DFT results

| Crystal | Symmetry | Case | experiment | Theory | Remark | Result |
|---|---|---|---|---|---|---|
| ordered TiMoS0.5Se3.5 | P3m1 | - | - | rVV10 | without LO-TO splitting | highest optical phonon frequency at Γ 387 cm⁻¹ |
| Ni2AuIn3 | Cmmm | - | - | rMGGAC | - | density of states N(E) averaged over approximately E_F ± 0.2 eV 0.441 states/eV per atom |
| HfAu5Al4 | P4/mmm | - | - | hybrid DFT (HSE06) | - | density of states N(E) averaged over approximately E_F ± 0.2 eV 0.338 states/eV per atom |
| TaNb2Si2 | P4/mbm | - | - | DFT (PBEsol) | - | K_0 212 GPa |
| AlScO3 | P2_1/m | - | - | DFT (PBEsol) | - | Θ_D (elastic) 686.4 K |
| ordered HfTa0.5Nb0.5C2 | P2/m | - | - | DFT (r2SCAN) | - | E_form -0.96 eV per atom |
| Ti2PdNiZn2In2 | P-4m2 | - | - | PET-OMat-S (machine-learned potential) | without LO-TO splitting | highest optical phonon frequency at Γ 240 cm⁻¹ |
| Y2ZnGa3 | P3m1 | - | - | DFT (PBEsol) | - | ρλ figure of merit for basal-plane transport 15.53 10⁻¹⁶ Ω m²; out-of-plane (c-axis) ρλ product 21.13 10⁻¹⁶ Ω m²; Poisson's ratio (Hill) 0.226; longitudinal sound velocity v_l (polycrystalline) 4.892 km s⁻¹; aggregate shear-wave velocity V_S 2.913 km s⁻¹; Θ_D (elastic) 357.1 K |
| normal spinel magnesium aluminate | - | ε = -4.5% along [111], all other strain components zero | unstrained MgAl2O4 (spinel, Fd-3m): refractive index 1.717 (single crystal, at 589 nm) | HSE06+BSE | - | n(589 nm) with excitonic effects 1.763 |
| Y2GaTe | R-3m | - | - | MS2 | - | calculated bandgap 0.00 eV |
| ZrRh2Li | P4/mmm | under +3.6% shear between [110] and [001] | - | hybrid DFT (HSE06) | - | calculated bandgap 0.00 eV |
| CuSnSb | F-43m | - | - | AM05 | - | calculated bandgap 0.00 eV |
| ordered Cd0.5Hg0.5S0.5Te0.5 | Pmm2 | - | - | SOGGA | - | E_form -0.29 eV per atom |
| ordered BeZn1.5Cd0.5Se2Te | P1 | - | - | DFT (r2SCAN) | - | mean electronic dielectric constant ε_∞ 6.675; mean long-wavelength refractive index 2.583 |
| AuB | P4/nmm | on the lattice of IrB | - | hybrid DFT (HSE06) | - | density of states N(E) averaged over approximately E_F ± 0.2 eV 0.262 states/eV per atom |
| WNb2Mo5 | I4/mmm | - | - | DFT (r2SCAN) | - | mean atomic volume 16.2 A^3/atom |